Calculated properties

We ran optB88-vdW//r²SCAN+rVV10 on the reaction F* + BuSH → SBu* + HF (BuSH = butanethiol) on amorphous Si3N4 slab terminated by F (4.3 per nm²) and NH (4.3 per nm²) (slab cell with a surface area of 1.16 nm²) (remark: not checked against measurements; its edge-sharing tetrahedra may be unusually reactive; one patch of a glass that a learned potential made; the slab has a lower form) and found that its ΔE, separated reactants → adsorbed products is 0.18 eV, its reaction energy from the separated reactants to the separated products is 0.63 eV and its energy required to desorb the gaseous product is 0.45 eV.
When Ni–CH3NC(CH3)NCH2 bond scission in Ni(CH3NC(CH3)NCH2)(Me-amd)* yielding Ni(Me-amd)* + CH3NC(CH3)NCH2* on NiSi(111) with Ni/Si termination (Me-amd: N,N'-dimethylacetamidinate) is calculated with harmonic transition-state theory on r²SCAN+rVV10//rev-vdW-DF2 (remark: the same calculation in rev-vdW-DF2 missed its lab check on barriers; the barrier may be far too high, as the path may not begin at the reactant's lowest pose), the log10 k_fwd (s⁻¹) at 200 °C is 1.8, the log10 k_fwd (s⁻¹) at 300 °C is 3.9, the log10 k_fwd (s⁻¹) at 400 °C is 5.4 and the log10 of the site-normalized backward rate constant in s⁻¹ at unit coverages, 300 °C is 1.2.
When the reaction Si-H* + Ru(tmm)(CO)3 → Si-Ru(CO)3(tmm·H)* (Ru(tmm)(CO)3 = tricarbonyl(trimethylenemethane)ruthenium) on H-capped silicon (100)-(2×1) surface, one H on each atom of the dimers (slab cell with a surface area of 1.18 nm²) is calculated with rev-vdW-DF2//r²SCAN+rVV10 (remark: not checked against measurements), the ΔE, separated reactants → adsorbed products is -0.66 eV.
We ran r2SCAN on a Zn atom (bonded to 5 O; 3.61 Å from the defect) at interstitial H (charge +1; as a hydroxyl; nearest metals Zn at 2.4 Å, Zn at 2.5 Å, Zn at 2.7 Å, Ga at 3.1 Å and Ga at 3.1 Å) in a-In–Ga–Zn–O with cation ratio In:Ga:Zn = 1:2:1 (remark: not checked against measurements; a learned potential made the glass; without the cell's charged background, about 0.2 eV higher per unit of positive charge; with the core hole its sign may differ) and found that its initial-state contribution to the Zn 1s binding energy shift from the average over Zn atoms in the defect-free film is -0.13 eV and its ΔE_B(Zn 1s, initial state) with respect to the same site in the defect-free cell is 0.23 eV.
When the electron-induced heterolytic cleavage CF2BrI → CFBrI⁺ + F⁻ in the gas phase is calculated with PBE0-D3(BJ)//ωB97X-D3(BJ) (remark: not checked against measurements), the 0 K thermochemical threshold energy is 9.27 eV.
When gaseous MoH2F2⁻ (quartet, anion of: difluorodihydridomolybdenum) is calculated with B2GP-PLYP-D3(BJ)//ωB97X-D3(BJ) (remark: a ground state's spin is unsure), the electronic energy of the S = 1/2 state relative to the S = 3/2 state is 0.17 eV.
We ran LC-ωPBE-D3(BJ)/SMD//B3LYP-D4 with no outer waters on the aqueous conversion of [Sn(C3H4N2)(OH)(H2O)]⁺ (distorted trigonal pyramidal, singlet, ligand bound by 1 ring N, protonated at ring N) to [Sn(C3H4N2)(OH)(H2O)2]⁺ (seesaw, singlet, ligand bound by 1 ring N, protonated at ring N) (balanced by liquid water; ligand, in any protonation state: imidazole) (remark: not checked against measurements) and found that its ΔG° at 25 °C is 3.8 kJ/mol.
We ran scalar-relativistic ωB97M-V on the He + Br system (two neutral atoms in free space) (lowest state identified, atoms colliding head-on, vs. initial relative kinetic energy) (remark: not checked against measurements) and found that its classical turning point at 1000 eV is 0.2371 Å and its classical turning point at 3000 eV is 0.1356 Å.